DFT results

According to HSE06 hybrid DFT, Cu on the Bi site in rhombohedral AlBiO3 (sublattice concentration 1/8) has a substitution energy E_sub of 3.64 eV.